Calculated properties

With MS1, we obtain for Fe2UP2 (P4/nmm) ((001)-plane biaxial strain: +1.5%, cell clamped out of plane) a net magnetic moment μ of 0.04 μ_B/atom. Calculations on Mn3As2O8 (P-1) with r2SCAN+rVV10 (remark: not the ground state) yield a net magnetic moment μ of 1.15 μ_B/atom. Calculations on HfTiNaTe4 (Cm) (in the unit cell of NaCrHfTe4) with GGA-PBEsol yield a net magnetic moment μ of 0.04 μ_B/atom. With optB88-vdW, we obtain for NiCoV2Si2 (P-4m2) (remark: doubtful) a net magnetic moment μ of 0.10 μ_B/atom. Calculations on disodium hexafluoroiridate (P-31m) (biaxially strained by -0.5% in the (0001) plane) with r2SCAN+rVV10 yield a net magnetic moment μ of 0.11 μ_B/atom. With HISS, we obtain for Ir7Ni2Fe2Mn (Cmm2) a net magnetic moment μ of 1.29 μ_B/atom. With LDA (VWN), we obtain for ZrGdSb (I4/mmm) (P = 4 GPa) a net magnetic moment μ of 2.44 μ_B/atom. Calculations on CaMn2Sb2 (P-3m1) (+2% biaxial strain in the (0001) plane) with r²SCAN (remark: not the ground state) yield a net magnetic moment μ of 1.75 μ_B/atom. With r2SCANh, we obtain for CuSrF4 (I4/mcm) a net magnetic moment μ of 0.17 μ_B/atom. With GGA-PBEsol, we obtain for gadolinium orthovanadate (I41/amd) (uniaxially strained by -0.8% along [001]) a net magnetic moment μ of 1.17 μ_B/atom. Calculations on europium(III) oxybromide (P4/nmm) (uniaxially strained by +1.6% along [001]) with r2SCAN+D3(BJ) yield a net magnetic moment μ of 2.00 μ_B/atom. Calculations on HNiOF (R3m) (up-up-down-down spin configuration) with HSE yield a net magnetic moment μ of 0.00 μ_B/atom.